Calculated properties

- the reaction CN* → C* + N* on Si-terminated Mo3Si(110): harmonic transition-state theory on rev-vdW-DF2 (remark: this method missed its lab check on barriers; the barrier may be too low, as DFT didn't follow the whole path) log10 of the forward rate constant in s⁻¹ (200 °C) 1.2, log10 of the forward rate constant in s⁻¹ (300 °C) 3.3, log10 of the forward rate constant in s⁻¹ (400 °C) 4.7, log10 of the backward rate constant in s⁻¹ (300 °C, per site at unit coverages) 6.5